Calculated properties

Task: estimate the PBEsol result for Ge$_{2}$N$_{8}$SiSn$_{3}$ (No. 6) (remark: doubtful).
Answer: hole effective mass (harmonic mean over directions) 1.609 m0

Q: What does GLLB-SC give for Be$_{2}$Cd$_{2}$Se$_{3}$Te (No. 25) (remark: doubtful)?
A: The hole effective mass (harmonic mean over directions) is 0.557 m0.

Task: estimate the PBE result for AlGa$_{5}$N$_{6}$ (No. 8).
Answer: hole effective mass (harmonic mean over directions) 0.446 m0

Task: estimate the optB88-vdW result for MoS$_{2}$Se$_{6}$W$_{3}$ (No. 6) (under uniaxial strain of +3% in the [010] direction).
Answer: hole effective mass (harmonic mean over directions) 0.829 m0, strain energy 9.500 meV atom⁻¹ and tension-positive uniaxial stress 4.751 GPa

Q: What does r2SCAN give for CuInO$_{8}$W$_{2}$ (No. 3) (under uniaxial strain of -2% in the [001] direction) (remark: doubtful)?
A: The hole effective mass (harmonic mean over directions) is 3.103 m0.

Q: What does PBE+D3(BJ) give for β-BiI (C2/m) (+4.5% biaxial strain in the (001) plane, other dimensions held) (remark: doubtful)?
A: The hole effective mass (harmonic mean over directions) is 0.690 m0.

Task: estimate the AM05 result for B6N5As (Cm).
Answer: hole effective mass (harmonic mean over directions) 0.293 m0

Q: What does PBEsol give for GeO$_{6}$SnZn$_{2}$ (No. 146) ((0001) in-plane biaxial strain of +2.25%) (remark: doubtful)?
A: The hole effective mass (harmonic mean over directions) is 2.646 m0.

Q: What does r2SCAN give for Ge5Si7 (Cm)?
A: The hole effective mass (harmonic mean over directions) is 0.186 m0.

Task: estimate the PBEsol result for SnPbHf2O6 (Amm2).
Answer: hole effective mass (harmonic mean over directions) 0.503 m0

Q: What does PBE give for Pb$_{8}$S$_{2}$Se$_{5}$Te (No. 6) (remark: doubtful)?
A: The hole effective mass (harmonic mean over directions) is 0.123 m0.

Task: estimate the PBEsol result for AlN$_{6}$Sc$_{5}$ (No. 187).
Answer: hole effective mass (harmonic mean over directions) 0.356 m0, Hill shear modulus 73.31 GPa, E$_{VRH}$ 192.9 GPa and Voigt-Reuss-Hill Poisson ratio ν$_{VRH}$ 0.316

Task: estimate the PBE result for Ba$_{2}$NbO$_{6}$Sc (No. 123) (remark: doubtful).
Answer: hole effective mass (harmonic mean over directions) 1.657 m0

Task: estimate the revPBE result for an atomically thin sheet of PbSSeSn (ε$_{biax}$ = +1.5% in plane).
Answer: hole effective mass (harmonic mean over directions) 0.232 m0

Q: What does r2SCAN give for GeHf$_{2}$O$_{8}$Si (No. 35)?
A: The hole effective mass (harmonic mean over directions) is 2.025 m0.

Task: estimate the PBEsol result for Al$_{6}$NP$_{5}$ (No. 21).
Answer: hole effective mass (harmonic mean over directions) 0.660 m0